{"compound": "rhombohedral Rh3Pb2S2", "space_group": "R-3m", "method": "PBEsol", "V/N [Å³ per atom]": 18.6}
{"compound": "hexagonal TaV2N3", "space_group": "P-6m2", "method": "LDA", "V/N [Å³ per atom]": 9.0}
{"compound": "monoclinic ordered Si1.5Ge3.5C", "space_group": "Cm", "method": "r2SCAN", "electronic density of states near the Fermi level (within about 0.4 eV) [states/eV per atom]": 0.086}
{"compound": "SnCuO2", "system": "sheet, +1.2% uniaxial strain in its plane, at right angles to a shortest lattice vector", "method": "PBE+D3(BJ)", "remark": "doubtful", "WF [eV]": 5.09}
{"compound": "monoclinic Zr4Ni4GeSi3", "space_group": "Pm", "system": "on the lattice of Ti4Ni4GeSi3", "method": "WC", "electronic density of states near the Fermi level (within about 0.4 eV) [states/eV per atom]": 0.422}
{"compound": "monoclinic ordered Sc0.5Al0.5N", "space_group": "C2/m", "method": "PBE", "electron effective mass [mₑ]": 0.37}
{"compound": "monoclinic NiPS3", "space_group": "C2/m", "system": "+2.4% uniaxial strain along [010]", "method": "PBE+D3(BJ)", "remark": "not the ground state; doubtful: the average over energy may be far from the value at the Fermi level itself, and can even change the other way", "electronic density of states near the Fermi level (within about 0.2 eV) [states/eV per atom]": 0.292}
{"compound": "hexagonal GeSb4Te7", "space_group": "P-3m1", "system": "-1% biaxial strain in the (0001) plane", "method": "LDA", "remark": "doubtful: the gap is so narrow that the bands may be crossed or inverted", "calculated smallest direct gap [eV]": 0.123}
{"compound": "willemite-II Si3N4", "experiment": "Si3N4 (amorphous): band gap 5.0 eV (stoichiometric)", "method": "rSCAN", "calculated bandgap energy [eV]": 4.76}
{"compound": "cubic perovskite KNiF3", "experiment": "ordered moment 2.2 μB (cubic, for Ni, 4.2 K)", "method": "PBEsol", "highest spin magnetic moment among all atomic sites [μ_B]": 1.556}
{"compound": "orthorhombic ordered Sn0.125Si0.375Ge0.5", "space_group": "Amm2", "system": "-3% biaxial strain in the (010) plane", "method": "PET-OMAD-S (machine-learned potential)", "V/N [Å³ per atom]": 22.1}
{"compound": "monoclinic Sc2GeSnO7", "space_group": "Cm", "method": "r2SCAN", "mass density [g/cm3]": 4.420, "mean NN distance [Å]": 1.877, "a-axis length [Å]": 6.573, "b lattice parameter [Å]": 8.862, "lattice parameter c [Å]": 5.184, "β (conventional cell) [°]": 101.9}
{"compound": "AlB4N4P", "space_group": "R3m", "method": "LDA", "formation energy from the elements [eV/atom]": -1.15}
{"compound": "VO2(R)", "system": "+2.4% uniaxial strain along [001]", "method": "r2SCAN", "electronic density of states near the Fermi level (within about 0.2 eV) [states/eV per atom]": 0.466, "spin polarization P close to the Fermi level [%]": 100, "highest spin magnetic moment among all atomic sites [μ_B]": 1.116}
{"compound": "KTlTeCl6", "space_group": "P4/nmm", "method": "LDA", "mass density [g/cm3]": 4.165, "mean NN distance [Å]": 2.724, "a-axis length [Å]": 6.905, "lattice parameter c [Å]": 9.764}
{"compound": "orthorhombic BaSrBi", "space_group": "Imm2", "system": "-3.6% biaxial strain in the (100) plane", "method": "AM05", "V/N [Å³ per atom]": 39.1}